| Crystal | Case | Theory | Remark | Result |
|---|---|---|---|---|
| porous organosilicate glass (SiCOH) with two methyl groups to three Si (modelled as Si27C18O45H54) | one HF molecule, at one cell's lowest site, centred 2.54 Å from the nearest atom of the undisturbed glass, closest contact H to O 1.69 Å, at rest | r2SCAN+rVV10 | the glass is a bond-switching model | guest harm. vib. freq. (highest, glass fixed) 3550 cm^-1; harmonic vibrational frequency of the guest's 2nd highest mode with the glass atoms frozen 730 cm^-1; harmonic vibrational frequency of the guest's 3rd highest mode with the glass atoms frozen 680 cm^-1; harmonic wavenumber ν̃ of the 4th highest guest mode in a rigid glass matrix 180 cm^-1; harmonic wavenumber ν̃ of the 5th highest guest mode in a rigid glass matrix 70 cm^-1; harmonic wavenumber ν̃ of the 6th highest guest mode in a rigid glass matrix 40 cm^-1 |
| compacted SiO2 glass | one CH4 molecule, static geometry at the minimum-energy site of one simulation cell, centre 2.91 Å from the closest atom of the guest-free glass, closest contact H···O = 2.46 Å | r2SCAN+rVV10 | the glass is a bond-switching model | harmonic wavenumber ν̃ of the 7th highest guest mode in a rigid glass matrix 1330 cm^-1; harmonic wavenumber ν̃ of the 8th highest guest mode in a rigid glass matrix 1320 cm^-1; harmonic wavenumber ν̃ of the 9th highest guest mode in a rigid glass matrix 1310 cm^-1; harmonic wavenumber ν̃ of the 10th highest guest mode in a rigid glass matrix 380 cm^-1; harmonic wavenumber ν̃ of the 11th highest guest mode in a rigid glass matrix 250 cm^-1; harmonic wavenumber ν̃ of the 12th highest guest mode in a rigid glass matrix 230 cm^-1 |
| hydrogenated amorphous silicon carbide (SiC:H) with 42% H (modelled as Si40C44H60) | one He atom, at one cell's bottleneck, in a ring of 12 Si and 12 C atoms, centred 1.6 Å from the nearest atom of the undisturbed glass, closest contact He to H 1.82 Å, at the transition state | r2SCAN+rVV10 | the glass is a bond-switching model | guest harm. vib. freq. (highest, glass fixed) 580 cm^-1; harmonic vibrational frequency of the guest's 2nd highest mode with the glass atoms frozen 350 cm^-1 |
| amorphous SiOCN with 11 at.% H (Si40O40N18C10H14 model) | one Kr atom, saddle point at the diffusion bottleneck in one simulation cell, ring of 7 Si + 2 N + 5 O, center 1.83 Å from the nearest unperturbed host atom, closest contact d(Kr–O) = 2.57 Å | r2SCAN+rVV10 | the glass is a bond-switching model | guest harm. vib. freq. (highest, glass fixed) 230 cm^-1; harmonic vibrational frequency of the guest's 2nd highest mode with the glass atoms frozen 140 cm^-1 |
| amorphous H12Si108 (a-Si:H, 10 at.% H) | one N2 molecule, static geometry at the minimum-energy site of one simulation cell, centre 2.61 Å from the closest atom of the guest-free glass, closest contact N···H = 2.57 Å | r2SCAN+rVV10 | a learned potential made the glass; for the intact gas, which may also react with the glass | guest harm. vib. freq. (highest, glass fixed) 2460 cm^-1; harmonic vibrational frequency of the guest's 2nd highest mode with the glass atoms frozen 130 cm^-1; harmonic vibrational frequency of the guest's 3rd highest mode with the glass atoms frozen 120 cm^-1; harmonic wavenumber ν̃ of the 4th highest guest mode in a rigid glass matrix 90 cm^-1; harmonic wavenumber ν̃ of the 5th highest guest mode in a rigid glass matrix 80 cm^-1; harmonic wavenumber ν̃ of the 6th highest guest mode in a rigid glass matrix 70 cm^-1 |
| organosilicate glass (SiCOH) with CH3/Si = 1/3 (Si30C10O55H30 model) | one HCl molecule, static geometry at the minimum-energy site of one simulation cell, centre 2.58 Å from the closest atom of the guest-free glass, closest contact H···O = 1.78 Å | r2SCAN+rVV10 | the glass is a bond-switching model | guest harm. vib. freq. (highest, glass fixed) 2580 cm^-1; harmonic vibrational frequency of the guest's 2nd highest mode with the glass atoms frozen 540 cm^-1; harmonic vibrational frequency of the guest's 3rd highest mode with the glass atoms frozen 430 cm^-1; harmonic wavenumber ν̃ of the 4th highest guest mode in a rigid glass matrix 130 cm^-1; harmonic wavenumber ν̃ of the 5th highest guest mode in a rigid glass matrix 80 cm^-1; harmonic wavenumber ν̃ of the 6th highest guest mode in a rigid glass matrix 30 cm^-1 |
| a-Si4O5N2 | one Ne atom, static geometry at the minimum-energy site of one simulation cell, centre 2.74 Å from the closest atom of the guest-free glass, closest contact Ne···O = 2.77 Å | r2SCAN+rVV10 | a learned potential made the glass | guest harm. vib. freq. (highest, glass fixed) 120 cm^-1; harmonic vibrational frequency of the guest's 2nd highest mode with the glass atoms frozen 70 cm^-1; harmonic vibrational frequency of the guest's 3rd highest mode with the glass atoms frozen 40 cm^-1 |